Formula & Space group & Theory & Remark & Highest-frequency Γ mode without LO–TO splitting [cm^-1] \\
\hline
NiFe$_2$ & I4/mmm & MEAM (force field) & without LO-TO splitting & 242 \\